Calculated properties

Calculations on orthorhombic Ta3W2Mo3 (No. 47) with r2SCAN yield a mean Bader basin volume (Ta) of 14.9 Å³, a mean Bader basin volume (W) of 18.6 Å³ and a mean Bader basin volume (Mo) of 16.6 Å³.
With r2SCAN, we obtain for Sc4Nb2Sn3C3 (C2/c) a states at Fermi level with spin-orbit coupling of 0.37 per eV per atom.
Calculations on ScIn(AsO4)2 (I-4m2) with r2SCAN yield a mean Bader basin volume (Sc) of 8.3 Å³, a mean Bader basin volume (In) of 10.7 Å³, a mean Bader basin volume (As) of 7.6 Å³ and a mean Bader basin volume (O) of 13.4 Å³.
With r2SCAN, we obtain for tetragonal Co4Pt5 (No. 139) an elastic constant (C11) of 354 GPa, an elastic constant (C12) of 128 GPa, an elastic constant (C13) of 193 GPa, an elastic constant (C33) of 274 GPa, an elastic constant (C44) of 127 GPa and an elastic constant (C66) of 70.6 GPa.
Calculations on monoclinic IrSnP (No. 14) with r2SCAN yield a mean Bader charge (Ir) of -0.68 e, a mean Bader charge (Sn) of 0.78 e and a mean Bader charge (P) of -0.10 e.
Calculations on rhombohedral CaCr4S8 (No. 166) with r2SCAN yield a nearest neighbours (Cr–S) of 2.37 Å and a nearest neighbours (Ca–S) of 2.80 Å.
With r²SCAN+rVV10, we obtain for tetragonal Fr5AgO2Te (No. 123) a mean Bader charge (Fr) of 0.76 e, a mean Bader charge (Ag) of 0.20 e, a mean Bader charge (O) of -1.29 e and a mean Bader charge (Te) of -1.41 e.
With r²SCAN+U, we obtain for haradaite (SrVSi2O7) a shear modulus of 53.9 GPa, a Young's modulus of 137 GPa, a Poisson ratio of 0.27, a density of 3.74 g/cm³, a hydrostatic bulk modulus of 94.6 GPa and a universal anisotropy index of 1.9. In the lab, SrVSi2O7 (Cmcm) shows a density of 3.8 g/cm³ (haradaite).
With r2SCAN, we obtain for SrCoZn11 (C2/m) a nearest neighbours (Co–Zn) of 2.49 Å, a nearest neighbours (Zn–Zn) of 2.49 Å and a nearest neighbours (Sr–Zn) of 3.20 Å.
With r²SCAN+rVV10 shifted to the HSE06 gap, we obtain for La2OCl3 (C2/m) a calculated onset above band gap of 0.03 eV, an onset of direct absorption at 10 per μm of 1.80 eV and an efficiency of an ideal solar cell 0.5 μm thick by direct absorption of 26.7 %.
With r2SCAN, we obtain for tetragonal CaPd2SiAs (No. 107) a reflectance (450 nm) of 41 %, a reflectance (550 nm) of 44 %, a reflectance (633 nm) of 52 % and a reflectance (650 nm) of 52 %.
Calculations on tetragonal Sr2Au3InGa4 (No. 115) with r2SCAN yield a nearest neighbours (Au–Ga) of 2.55 Å, a nearest neighbours (In–Ga) of 2.74 Å and a nearest neighbours (Sr–Ga) of 3.38 Å.
Calculations on orthorhombic V2CrRu3 (No. 65) with r2SCAN yield a plasma frequency of 4.51 eV, a rms Fermi velocity of 3.55 ×10⁵ m/s, a resistivity times mean free path of 9.97 ×10⁻¹⁶ Ω m², a lowest plasma frequency of 3.94 eV, a highest plasma frequency of 4.93 eV and a resistivity times mean free path along best axis of 7.93 ×10⁻¹⁶ Ω m².
Calculations on orthorhombic PtCr2O6 (No. 58) with r²SCAN+U yield a net magnetic moment of 0.44 μB per atom.
Calculations on monoclinic LaAu2Al3 (No. 12) with r2SCAN yield a shear modulus of 50.2 GPa, a Young's modulus of 130 GPa, a Poisson ratio of 0.29, a density of 8.48 g/cm³, a hydrostatic bulk modulus of 103 GPa and a universal anisotropy index of 0.20.
With r2SCAN, we obtain for tetragonal GaRuSbO6 (No. 102) a mean Bader charge (Ga) of 2.05 e, a mean Bader charge (Ru) of 1.95 e, a mean Bader charge (Sb) of 3.05 e and a mean Bader charge (O) of -1.18 e.